Calculated properties

[optB88-vdW//rev-vdW-DF2] Mo(PhEt)2 adsorbed on Mo(110) precovered with 9.1 H per nm², 1.75 nm² cell, PhEt: ethylbenzene (remark: the same calculation in rev-vdW-DF2 missed its lab check on clean surfaces): adsorption energy difference from the bare surface (positive if weaker) = 0.25 eV
[rev-vdW-DF2] Rh(Me-amd)(CO)2 adsorbed on Rh(111) precovered with 10.2 O per nm², 1.57 nm² cell, Me-amd: N,N'-dimethylacetamidinate (remark: this method missed its lab check on clean surfaces; a ligand is bound by another atom than usual): adsorption energy difference from the bare surface (positive if weaker) = 1.76 eV
[r2SCAN+rVV10//rev-vdW-DF2] H2 adsorbate on the Ir(111) slab with a pre-existing adlayer of 1.2 Cp rings/nm², slab cell with a surface area of 1.61 nm² (remark: the same calculation in rev-vdW-DF2 missed its lab check on clean surfaces; the clean surface's cell may differ in width): adsorption energy difference from the bare surface (positive if weaker) = -0.04 eV
[optB88-vdW//rev-vdW-DF2] B-precovered Ru(0001) (23.6 B per nm²) with adsorbed RuCl4, slab cell with a surface area of 1.02 nm² (remark: the same calculation in rev-vdW-DF2 missed its lab check on clean surfaces; the surface itself rearranges; a bond is so stretched that an adsorbate may be little more than its pieces; an adsorbed state may be short-lived; it may split as it lands; the layer has a lower arrangement that the search missed; the search may have missed a lower arrangement of the layer): adsorption energy difference from the bare surface (positive if weaker) = 1.60 eV